Simulation summary

Tm$_3$S$_4$ (thulium sulfide) (No. 12), (201) surface plane | r²SCAN+rVV10 | surface energy 0.79 J m⁻²
MgScS$_2$ (magnesium scandium sulfide) (No. 166), (10$\bar{1}$7) surface plane | DFT (r2SCAN) | surface energy 0.68 J m⁻²
Y$_4$C$_5$ (yttrium carbide) (No. 55), (110) surface plane | DFT (r2SCAN) | surface energy 1.15 J m⁻²
(11$\bar{2}$0) 6H-gallium phosphide surface | DFT (r2SCAN) | surface energy 0.87 J m⁻²; vs lab value: GaP (zinc-blende, F-43m): surface energy 1.9 J/m² ((110) face)